DFT results

Crystal	Symmetry	System	Functional	Remark	Result
CsScS2	P63/mmc	-	SevenNet-l3i5 (machine-learned potential)	-	frequency of the lowest Γ-point optical mode (negative values denote imaginary frequencies) 43.51 cm-1
VRe7	P4/mmm	-	PET-OMat-S (machine-learned potential)	-	frequency of the lowest Γ-point optical mode (negative values denote imaginary frequencies) -91.42 cm-1
InSnCrF6	P3	-	r2SCAN+rVV10	doubtful	frequency of the lowest Γ-point optical mode (negative values denote imaginary frequencies) 38.88 cm-1
C2H10N2O5	P21212	at 8 GPa	HSE06+D3(BJ)	-	frequency of the lowest Γ-point optical mode (negative values denote imaginary frequencies) 73.69 cm-1
Co4PtNi	P-6m2	-	GGA-PBEsol	-	frequency of the lowest Γ-point optical mode (negative values denote imaginary frequencies) 67.41 cm-1
Cs2BaClI3	Immm	-	GGA-PBEsol	-	frequency of the lowest Γ-point optical mode (negative values denote imaginary frequencies) -47.56 cm-1
Hf3V2In3	Immm	-	MACE-MPA-0 (machine-learned potential)	-	frequency of the lowest Γ-point optical mode (negative values denote imaginary frequencies) -102.0 cm-1
NiVGe	I4/mmm	-	SevenNet-l3i5 (machine-learned potential)	-	frequency of the lowest Γ-point optical mode (negative values denote imaginary frequencies) 65.96 cm-1
C50H60N4S2	P-1	at a pressure of 4 GPa	HSE06+D3(BJ)	doubtful: the cell isn't fully relaxed	frequency of the lowest Γ-point optical mode (negative values denote imaginary frequencies) 45.68 cm-1
SrAlGeH	P3m1	-1% biaxial strain in the (10-10) plane	SevenNet-0 (machine-learned potential)	-	frequency of the lowest Γ-point optical mode (negative values denote imaginary frequencies) 83.10 cm-1
MgGa2HfO6	R3	-	SevenNet-0 (machine-learned potential)	-	frequency of the lowest Γ-point optical mode (negative values denote imaginary frequencies) 120.1 cm-1
Sr2RuS4	I4/mmm	-	MACE-MPA-0 (machine-learned potential)	-	frequency of the lowest Γ-point optical mode (negative values denote imaginary frequencies) -135.4 cm-1
Nb8CuNi3Pt12	R-3m	-	PET-OMat-S (machine-learned potential)	-	frequency of the lowest Γ-point optical mode (negative values denote imaginary frequencies) -61.36 cm-1
Al6O	R-3m	-	PET-OMAD-S (machine-learned potential)	-	frequency of the lowest Γ-point optical mode (negative values denote imaginary frequencies) 106.9 cm-1
C4I2F6Te	C2/c	-	r2SCAN+D4	-	frequency of the lowest Γ-point optical mode (negative values denote imaginary frequencies) 22.48 cm-1; average electronic part of the relative permittivity 3.297; directionally averaged long-wavelength refractive index 1.816
CaAsF	Cmcm	-	GGA-PBEsol	-	frequency of the lowest Γ-point optical mode (negative values denote imaginary frequencies) 96.21 cm-1